Task: estimate the r2SCAN result for VTiSi4 (space group F222, No. 22) ((100) biaxial strain, ε = -2%).
Answer: longest Si bond length in the first coordination shell 2.736 Å and strain along the (100) plane normal 0.661 %

Q: What does PBEsol give for ordered Si0.5Ge0.5 (space group Ama2, No. 40) ([010] axis strained uniaxially by +1%)?
A: The longest Si bond length in the first coordination shell is 2.430 Å and the avg. transverse strain ε_T is -0.277 %.

Task: estimate the r2SCAN result for ordered Hf0.5Ti0.5VSi4 (space group Cm, No. 8) ((001) biaxial strain, ε = +1%).
Answer: longest Si bond length in the first coordination shell 3.260 Å and strain along the (001) plane normal -0.626 %

Q: What does r2SCAN give for ordered ZnSi0.25Ge0.75N2 (space group P1, No. 1) ([010] axis strained uniaxially by -2.4%)?
A: The longest Si bond length in the first coordination shell is 1.772 Å and the avg. transverse strain ε_T is 0.595 %.